optB88-vdW//rev-vdW-DF2 predicts that the reaction SiH2I2* → SiHI2* + H* on Ru/Si-terminated CsCl-type RuSi(110) precovered with 2.1 tmm per nm² (0.97 nm² cell, tmm: trimethylenemethane) (remark: the same calculation in rev-vdW-DF2 missed its lab check on clean surfaces' barriers; the surface itself rearranges; the layer rearranges into a higher form than its reference, and a lower one may exist; it may split as it lands; the barrier may be too low, as DFT didn't follow the whole path) has an intrinsic activation energy of the surface step, from the adsorbed reactant of 0.11 eV.
HISS gives F_O in amorphous In-Ga-Zn-O (In:Ga:Zn = 5:1:3) (E<sub>F</sub> = E<sub>CBM</sub>, μ referenced to ½F<sub>2</sub> and ½O<sub>2</sub>) (remark: a learned potential made the glass; not checked against measurements; some sites trap no further electrons) a standard deviation of the defect formation energy across sites (q = +1) of 0.38 eV.
optB88-vdW//rev-vdW-DF2 predicts that the reaction Ti(N(CH3)2)2Cl2(g) + 3 SiH3Cl(g) → TiSi2(s) + 2 CH3NCH2(g) + SiCl2(g) + 4 H2(g) + 3 HCl(g) (remark: this method missed its lab check, putting depositions too far uphill) has an electronic reaction energy ΔE<sub>r</sub> of 6.77 eV, a free energy change of the reaction at 200 °C, 1 bar of each gas of 2.70 eV, a free energy change of the reaction at 300 °C, 1 bar of each gas of 1.97 eV and a free energy change of the reaction at 400 °C, 1 bar of each gas of 1.23 eV.
optB88-vdW//rev-vdW-DF2 predicts that WO<sub>2</sub>Cl<sub>2</sub>* dissociation into WOCl<sub>2</sub>* and O* on the Si-terminated (112) surface of tetragonal WSi<sub>2</sub> with 7.2 preadsorbed H atoms per nm² (cell cross-section 1.24 nm^2) (remark: the same calculation in rev-vdW-DF2 missed its lab check on clean surfaces' barriers) has a transition-state energy referenced to the vapor-phase reactant of -1.74 eV and a transition-state destabilisation relative to the clean surface, both energies referenced to the gas (positive = less stable) of 0.20 eV.
DD-r2SCAN predicts that Cd<sub>Ga</sub>-Sn<sub>Ga</sub> in wurtzite GaN (lowest-energy configuration for each charge state) (remark: not checked against measurements) has a defect relaxation volume in charge state +1 at E<sub>F</sub> = E<sub>VBM</sub> of 15.4 Å³, a charge-state +1 relaxation volume, Fermi level pinned to the conduction band edge of 21.5 Å³, a strain derivative of the defect formation energy, dE_f/dε, for biaxial tension in the (001) plane, q = +1, E<sub>F</sub> at the VBM of -395 meV/%, a dE_f/dε for uniaxial stress ∥ [100] (ε > 0 in tension, q = +1, E<sub>F</sub> = E<sub>VBM</sub>, min. over orientations) of -137 meV/% and an upper limit over orientations of the formation energy vs. tensile strain slope, uniaxial stress along [100], charge +1, Fermi energy at the valence band edge of -131 meV/%.
PBEsol gives wurtzite AlN:Hf with 6.25% cation-site substitution and 2.08% of cation sites vacant for charge compensation ((0001) thin film, in-plane biaxial strain +1%, one Al<sub>44</sub>Hf<sub>3</sub>N<sub>48</sub> quasirandom supercell, homogeneous ferroelectric switching along the path through the planar h-BN-like configuration) (remark: the same calculation in r2SCAN+rVV10 missed its lab check; real films switch at far lower fields) an E<sub>c</sub> (intrinsic, max. path slope, forward) of 22.8 MV/cm and an intrinsic coercive field from the maximum slope of the switching path, backward of 22.8 MV/cm.
PBEsol on HSE06 geometries predicts that F<sub>O</sub>-N<sub>O</sub> in rock-salt MgO (charge +1, spin 1/2, about C2 symmetry, nucleus: Mg with 5 O at 2.05 to 2.11 Å and 1 N at 2.17 Å, 2.17 Å from the atom with the most spin, mean of 2 alike) has a ²⁵Mg quadrupolar coupling constant C<sub>Q</sub> of 0.85 MHz and a spin density integrated over the atom's Voronoi cell of 0.029 electrons.
r²SCAN gives Au<sub>Si</sub>-Bi<sub>Si</sub> in diamond cubic Si [Fd-3m] (lowest-energy configuration for each charge state) (remark: the spin is unsure) an ε(+/0) − E<sub>v</sub> of 0.11 eV, a pressure coefficient of ε(+1/0) − E<sub>V</sub> of -4 meV/GPa and a pressure derivative of the (+1/0) level depth below the conduction-band minimum of -14 meV/GPa.
r²SCAN gives an O atom (bonded to 3 In and 1 Zn; 3.13 Å from the defect) at an O vacancy (charge 0; the missing O was bonded to 2 In and 1 Ga; nearest metals In at 1.4 Å, Ga at 1.8 Å, In at 2.9 Å, In at 3.3 Å and Zn at 3.5 Å) in amorphous 3:1:1 indium-gallium-zinc oxide (remark: such values missed their lab check; a learned potential made the glass; includes a lasting rearrangement of the glass) a C_Q(¹⁷O) of 2.48 MHz and an electric field gradient asymmetry parameter of 0.33.
r²SCAN gives polar orthorhombic (Pca21) ZrO2 with N on 1.56% of the anion sites and Cl on 1.56% of the anion sites (stress-free, Zr32O62NCl cell, lowest unconstrained path found for polarization reversal in 32 formula units) (remark: not checked against measurements) a barrier height for polarization switching of 40.9 meV per formula unit.
HSE06 predicts that an O vacancy near the interface of Al<sub>2</sub>O<sub>3</sub>/SiO<sub>2</sub> on the Si(001) substrate (2.6 Å into the amorphous SiO2 from interface 4, the lower (001) face of Si against SiO2, at a site bonded to 2 Si, Fermi level at the VBM of Si, against O2 molecules) (remark: one site in one model; not checked against measurements) has an E<sub>f</sub> (q = 0) of 5.50 eV.
PBEsol on HSE06 geometries predicts that Te<sub>P</sub>-V<sub>P</sub> in cubic GaP (charge +1, spin 1/2, about C1 symmetry, nucleus: P with 4 Ga at 2.33 to 2.37 Å, 2.37 Å from the atom with the most spin) (remark: this charge is never the stable one) has a spin density integrated over the atom's Voronoi cell of 0.060 electrons.
rev-vdW-DF2 on r2SCAN+rVV10 geometries predicts that Sr adatom on freestanding 1H-MoS<sub>2</sub> (monolayer) with a triple S-column vacancy around one ring (remark: not checked against measurements) has an E<sub>b</sub> for penetration through the sheet, from the landing site of 4.70 eV.
r²SCAN gives ZnO:La (P6₃mc) with [La] = 5.9×10²⁰ cm⁻³ (1.39% of Zn sites) (periodic impurity array (q = 0), undoped r2SCAN latt. params., site sym. 3m) (remark: not checked against measurements) an average bond length around La of 2.262 Å, a min. NN distance of La of 2.254 Å, a d<sub>max</sub>(La–NN) of 2.286 Å, a La displacement from the substitutional site of 0.07 Å and an average bond length of the replaced host atom before doping of 1.973 Å.
detailed balance with unit sticking on RPBE//rev-vdW-DF2 gives AlCl3 on θ-CuAl2(101), Al/Cu termination (remark: the same calculation in rev-vdW-DF2 missed its lab check on binding energies) a log10(k<sub>des</sub>/s⁻¹) at 200 °C of 8.4, a log10(k<sub>des</sub>/s⁻¹) at 300 °C of 9.7 and a log10(k<sub>des</sub>/s⁻¹) at 400 °C of 10.6.
ωB97M-V/SMD//B3LYP-D4 predicts that the intermediate in the aqueous cleavage of the Si-Si bond of SiF3-SiH2OH (a cluster model of silicon) by HF (3 further explicit waters, etchant at 1 mol/L, associative path; at this point: adduct) has a Wiberg bond order between the central Si and the leaving Si of 0.82, an IAO partial charge of the central Si of 1.69 e, an IAO charge on the leaving Si of 0.65 e and a Si-O WBO (newly formed bond) of 0.29.
HISS predicts that P on Ge's site next to a vacancy of Ge in diamond-cubic Ge [Fd-3m] (net spin 1 μB at charge -2 and 0 μB at charge -3) has a mass-weighted displacement ΔQ between charge states -2 and -3 of 2.76 amu^½ Å and a largest shift in atomic position between the relaxed -2 and -3 charge states of 0.13 Å.
rev-vdW-DF2 predicts that an ordered monolayer of the carboxylic acid C8H8O2 (R-COOH → RCOO* + H*, R = benzyl, H* on a surface anion) on unpassivated (110) face of rutile-structured SnO<sub>2</sub> (coverage 3.11 molecules nm⁻², 2 per surface cell) (remark: this kind of calculation missed its lab check; sensitive to the slab's thickness; such changes were mostly too negative) has a work function change upon coating (vacuum level shift, no band bending) of -1.58 eV.
HSE06 on r2SCAN geometries gives an O atom (bonded to 3 In and 1 Zn; 3.53 Å from the defect) at interstitial H (charge -1; as a hydroxyl; nearest metals Zn at 2.3 Å, Zn at 2.4 Å, Zn at 2.7 Å, In at 2.7 Å and In at 3.0 Å) in a-In-Zn-O (cation ratio In:Zn = 2:1) (remark: such values missed their lab check; a learned potential made the glass; it may ionize in a larger cell; metals trap two of the electrons, and in HSE06 such forms are almost never as stable as charge +1) a C_Q(¹⁷O) of 3.00 MHz.
r2SCAN + T-matrix and Boltzmann transport predicts that Ag on Ge's site in zinc-blende GeSi [F-43m] (ordered model, charge -1, no free-carrier scattering, 1e20 defects/cm³) (remark: this method missed its lab check on dopants that give free carriers; rough, as its electronic state depends on the k-points; the real, disordered material conducts heat much less well; sensitive to a small gap between the defect's levels) has a lattice thermal conductivity κ<sub>L</sub> at 300 K for a boundary mean free path of 20 nm of 6.89 W m⁻¹ K⁻¹, a lattice thermal conductivity κ<sub>L</sub> at 300 K for a boundary mean free path of 100 nm of 12.4 W m⁻¹ K⁻¹ and a lattice thermal conductivity κ<sub>L</sub> at 300 K for a boundary mean free path of 1000 nm of 18.3 W m⁻¹ K⁻¹.
r²SCAN gives a Zn atom (with a share of the trapped electrons; neighbours O at 1.98, 1.98 and 2.12 Å; nearest metal Zn at 2.50 Å; 2.16 Å from the defect) at an O vacancy holding one H (charge -1; as H on metal; the missing O was bonded to 1 In and 3 Zn; nearest metals Zn at 2.2 Å, Zn at 2.2 Å, Zn at 2.2 Å, In at 2.3 Å and Zn at 2.7 Å) in a-In-Zn-O (cation ratio In:Zn = 1:1) (remark: such values missed their lab check; a learned potential made the glass; it may ionize in a larger cell; metals trap two of the electrons, and in HSE06 such forms are almost never as stable as charge +1) a QCC C_Q for Zn-67 of 20.0 MHz and an electric field gradient asymmetry parameter of 0.33.
harmonic transition-state theory on r2SCAN+rVV10//rev-vdW-DF2 gives the reaction Si2Cl6* → SiCl2SiCl3* + Cl* on Si-terminated IrSi(011) (axes b < a < c) precovered with 2.5 CH2CHCH2 per nm² (cell cross-section 1.57 nm^2) (remark: the same calculation in rev-vdW-DF2 missed its lab check on clean surfaces' barriers; the barrier may be too high, as the path starts above the reactants' lowest state; may be too fast, as any rise to the separated fragments isn't counted) a log10 of the forward rate constant in s⁻¹ at 200 °C of -0.8, a log10 of the forward rate constant in s⁻¹ at 300 °C of 1.5, a log10 of the forward rate constant in s⁻¹ at 400 °C of 3.1 and a log10(reaction probability per collision from the gas) at 300 °C, site blocking by the layer ignored of -10.9.
ωB97X-D3(BJ) gives gaseous Sc(NH2)(OiPr)2⁻ (doublet, anion of: amidodiisopropoxoscandium) a zero-point vibrational energy (ZPVE) of 5.946 eV.
r²SCAN predicts that a Zn atom (with a share of the trapped electrons; neighbours O at 1.93, 1.97 and 2.16 Å; nearest metal Ga at 2.37 Å; 4.59 Å from the defect) at an O vacancy holding one H (charge -1; as H on metal; the missing O was bonded to 2 Ga and 1 Zn; nearest metals Zn at 1.8 Å, Ga at 1.8 Å, Ga at 2.4 Å, Ga at 3.0 Å and Ga at 3.2 Å) in amorphous Ga-Zn oxide (Ga:Zn = 2:1) (remark: a learned potential made the glass; it may ionize in a larger cell; metals trap two of the electrons) has a defect-induced increase in the s-electron population of the atom's sphere of 0.10.
PBEsol ΔSCF on r2SCAN geometries predicts that Cu<sub>Al</sub> in rhombohedral AlLaO<sub>3</sub> [R-3c] (charge -2, atom: Al with 6 O at 1.80 to 1.93 Å, 3.9 Å from the defect) (remark: such values missed their lab check, which had only other elements) has an Al 2p BE shift vs. pristine crystal of -0.47 eV.
ωB97M-V//ωB97X-D3(BJ) gives gaseous CrCp(CO)2(NO) (name: dicarbonyl(cyclopentadienyl)(nitrosyl)chromium) (remark: spin-contaminated) a Cr 3d component of the MO hosting the attached electron after geometry relaxation of the anion of 50 %, a N 2p component of the MO hosting the attached electron after geometry relaxation of the anion of 19 %, an O 2p component of the MO hosting the attached electron after geometry relaxation of the anion of 14 %, a C 2p component of the MO hosting the attached electron after geometry relaxation of the anion of 12 % and an rms radius of the added electron's orbital at the anion equilibrium geometry of 1.8 Å.
r²SCAN gives tetragonal Al<sub>3</sub>Ta [I4/mmm] (D0_22, constant P = −2 GPa, tension ∥ [100], other stress components relaxed, stress and strain relative to the hydrostatic reference) a Ta-Al bond length (most elongated bond of this type) under a tensile strain of 12.5% of 3.050 Å.
HSE06-D3(BJ)//r2SCAN+rVV10 with a CCSD(T) cluster correction gives the etch step (*O)SiF3 + H(g) → *O• + SiHF3(g) (H• breaking the last Si-O back bond, from the Si side; once the site has reacted with 1 HF) on geminal-silanol-terminated α-quartz SiO<sub>2</sub>(0001) (9.7 OH nm⁻²) (supercell cross-section 1.44 nm²) (remark: not checked against measurements) an adsorption energy E<sub>ads</sub> before reaction (negative = exothermic) of 0.00 eV, an E(separated products) − E(separated reactants) of 2.18 eV, a ΔE (separated reactants → adsorbed products) of 1.80 eV and a desorption energy E<sub>des</sub> of the volatile product of 0.39 eV.
r2SCAN+rVV10 gives an antipolar Pbca Hf<sub>0.5</sub>Zr<sub>0.5</sub>O<sub>2</sub> (011) slab in vacuum (3 cation layers) (indexed with a = 10.0 Å, b = 5.2 Å, c = 5.1 Å, alternating Hf/Zr layers, no adsorbates) (remark: not checked against measurements; the film left that phase as it relaxed, and what it became depends on the search) a bond length averaged over cation layer 1 as counted from each of the two surfaces of 2.079 Å and a bond length averaged over cation layer 2 as counted from each of the two surfaces of 2.085 Å.
r2SCAN-D4/SMD//B3LYP-D4 predicts that the aqueous cleavage of the Ge-Ge bond of GeH2(GeH3)-GeH3 (a cluster model of germanium) by water (2 further explicit waters, in pure water, direct path with no adduct) (remark: this method missed its lab check) has a Gibbs free energy of the reactant complex relative to the separated reactants at 25 °C of 22.2 kJ/mol, a Gibbs free energy of TS1 (Ge–O formation, Ge–Ge cleavage and H transfer) relative to the separated reactants at 25 °C of 168.1 kJ/mol, a relative free energy of the post-cleavage intermediate carrying a new group on its center (25 °C, sum of isolated reactants set to zero) of 157.8 kJ/mol and a ΔG(separated reactants → product complex) at 25 °C of 43.2 kJ/mol.
harmonic transition-state theory on RPBE//rev-vdW-DF2 predicts that the reaction Ir(C2H4)2(Cp)* → Ir(C2H4)2* + (Cp)* on Ir(100) (remark: DFT didn't follow the whole path) has a log10 of the forward rate constant in s⁻¹ at 200 °C of 10.6, a log10 of the forward rate constant in s⁻¹ at 300 °C of 10.9, a log10 of the forward rate constant in s⁻¹ at 400 °C of 11.1 and a log10 of the reaction probability per gas-surface collision at 300 °C of -7.5.
r2SCAN molecular dynamics gives the recoil ejection of F from the surface of F-substituted a-HfO<sub>2</sub> that started with 6.7 OH per nm², with 3.3 F per nm² replacing OH (F atom 1.93 Å below the topmost atom, with 2 F-Hf bonds to the surface, 9.932 eV recoil along the outward surface normal, 1.19 nm² cell, 0 K, single trajectory) (remark: the fragment may still share charge with the slab where its flight was stopped; a learned potential made the glass) a potential energy change at 48.13 fs of 6.70 eV, a potential energy change at 58.63 fs of 7.08 eV and a potential energy change at 69.13 fs of 7.29 eV.